Q: What does DFT-r2SCAN give for SrCaO2 (space group P4/mmm)?
A: The volume is 15.6 Å³/atom.

Task: estimate the DFT (LDA) result for B20 cobalt monosilicide (space group P213).
Answer: volume 10.3 Å³/atom